According to BSE on r²SCAN, CAsOF7 (P-1, no. 2) has a linear dichroism in C K-edge XAS of 29.40 Mb and a BSE core-exciton binding energy of the first C K-edge peak of 7.3 eV.
According to BSE on r²SCAN, CH2O2F2·HF (P-1, no. 2) has a linear dichroism in C K-edge XAS of 31.90 Mb and a BSE core-exciton binding energy of the first C K-edge peak of 4.7 eV.